Compound & Symmetry & Case & Functional & Remark & Mean electron mass [electron masses] \\
\hline
Sr2ZrHfO6 & Fm-3m & on the lattice of Sr2ZrTiO6 & PBEsol & - & 0.45 \\
BeCd$_3$S$_4$ & I$\bar{4}$2m, No. 121 & -1% strain applied along the [110] axis & AM05 & - & 0.18 \\
C$_6$H$_6$TlIO$_2$ & P$\bar{1}$, No. 2 & constrained to the C$_6$H$_6$AlIO$_2$ lattice & LDA & - & 0.95 \\
SbVO$_4$ & I4$_1$/a, No. 88 & - & MS-PBEl & - & 0.88 \\
CsAcS$_2$ & P6$_3$/mmc, No. 194 & - & r2SCAN & - & 0.58 \\
Cs$_2$LiYI$_6$ & Fm$\bar{3}$m, No. 225 & under uniaxial strain of +2% in the [110] direction, other dimensions fixed & MS-PBEl & doubtful & 1.33 \\
PbHfN$_2$ & P4/nmm, No. 129 & constrained to the BaHfN$_2$ lattice & LDA & - & 0.25 \\
wurtzite BeSe & - & - & WC & - & 0.39 \\
Rb3KCu2Sb2 & Pm & - & r2SCAN & - & 0.46 \\
Mg2RuH6 & Fm-3m & at 12 GPa & r2SCAN-L & - & 0.76 \\
Cu$_2$ZnSiS$_2$Se$_2$ & P1, No. 1 & - & PBEsol & - & 0.15 \\
C$_3$H$_9$ClSi & P2$_1$/m, No. 11 & - & rVV10 & - & 0.53 \\
ilmenite-type ZnSiO$_3$ & R$\bar{3}$, No. 148 & under uniaxial strain of +3.6% in the [0001] direction, other dimensions fixed & PBEsol & - & 0.33 \\
Al$_4$GaNP$_4$ & Imm2, No. 44 & +1% strain applied along the [001] axis & r2SCAN & - & 0.24 \\
RuO$_4$ & C2/c, No. 15 & - & r2SCAN+D3(BJ) & - & 2.36 \\
C32H34N2O2Te2 & P-1 & - & r2SCAN+rVV10 & - & 2.50 \\
C$_6$H$_8$B$_2$O$_4$ & P$\bar{1}$, No. 2 & - & mTASK & - & 2.03 \\
wolframite-type GaTaO$_4$ & - & - & r2SCAN & - & 0.92 \\
SbAs$_3$Se$_6$ & P2$_1$/m, No. 11 & - & r2SCAN+D3(BJ) & - & 0.24 \\
W3Se3S2Te & Cm & +4.5% shear strain between [100] and [010] & GFN1-xTB (tight binding) & doubtful: it relaxed to a cell whose proportions differ from the given one's by over 8% & 0.53 \\
Cs2TlAlCl6 & Fm-3m & +1.5% biaxial strain in the (111) plane, other dimensions held & r2SCAN & doubtful & 0.47 \\
MgZnO2 & I-42d & - & r2SCAN-L & - & 0.30 \\
ZrS3 & P21/m & +6.75% shear strain between [001] and [010] & rev-vdW-DF2 & - & 0.73 \\
LiCdPS$_4$ & I$\bar{4}$, No. 82 & - & LDA & - & 0.40 \\
Hf2ZrS5Se & P3m1 & - & r2SCAN+rVV10 & - & 0.71 \\
Ag2GaAsSe4 & I-4 & - & PBEsol & - & 0.37 \\
C$_{10}$H$_{10}$Br$_2$N$_2$Pd & C2/m, No. 12 & -3% equibiaxial strain in (100) & LDA & doubtful & 1.93 \\
H$_8$P$_2$ClF & F$\bar{4}$3m, No. 216 & - & WC & - & 0.72 \\
Y$_3$Al$_3$In$_2$N$_8$ & P2/m, No. 10 & constrained to the Y$_3$Sc$_3$In$_2$N$_8$ lattice & LAK & - & 0.22 \\
HfPtS$_4$ & P1, No. 1 & at p = 6 GPa & TASK & doubtful & 0.63 \\
Hf$_2$N$_2$O & C2/m, No. 12 & - & PBEsol & - & 1.35 \\
Bi$_2$GeO$_5$ & Cmc2$_1$, No. 36 & - & PBEsol & - & 0.46 \\